Simulation summary

potassium copper oxide KCuO (I4/mmm), at a temperature of 300 K | DFT-r2SCAN | lattice component of thermal conductivity (κ_l): 2.8 W/m·K | isotopically pure lattice thermal conductivity: 2.8 W/m·K | polycrystalline lattice thermal conductivity (100 nm grain size): 2.1 W/m·K | lattice thermal diffusivity: 1.5 mm²/s | C_V per unit volume: 1.84 MJ/(m³ K) | heat-capacity-weighted anharmonic linewidth (% of frequency): 2.3